[HISS] a regular Ge-Ge bond with added N near the interface of GeO2 on Ge(001), 1.1 Å into the Ge from interface 1 (remark: one site in one model; the defect moves or rebonds away from this site; includes a wider rearrangement of the stack; not checked against measurements): defect passivation energy with chemical potentials set by N2 molecules (Fermi energy at Ge midgap, negative if exothermic) = 1.59 eV, energy change on passivation by NH3, giving off 3/2 H2, with the Fermi level at the centre of the germanium band gap (negative if energy is released) = 2.82 eV
[HSE06 hybrid DFT] V_O–N pair near the orthorhombic Hf0.5Zr0.5O2(100)/amorphous Al2O3 heterointerface, 0.7 angstroms inside the Al2O3 (amorphous) from interface 1 (remark: one site in one model; a lower structure may be missing; not checked against measurements): passivation energy ΔE_pass relative to gas-phase N2 (negative = exothermic), E_F at midgap of orthorhombic Hf0.5Zr0.5O2 = 2.37 eV, passivation reaction energy (negative if exothermic) from NH3, releasing 3/2 H2 (Fermi level at mid-gap of orthorhombic Hf0.5Zr0.5O2) = 3.48 eV
[HSE06 hybrid DFT] vacancy on an O site with N incorporated, near the interface of SiO2 on Si(001) (structure model 3), 0.4 angstroms inside the SiO2 (amorphous) from interface 1 (remark: one site in one model; the defect moves or rebonds away from this site; not checked against measurements): defect passivation energy with chemical potentials set by N2 molecules (Fermi energy at Si midgap, negative if exothermic) = -1.58 eV, energy change on passivation by NH3, giving off 3/2 H2, with the Fermi level at the centre of the silicon band gap (negative if energy is released) = -0.47 eV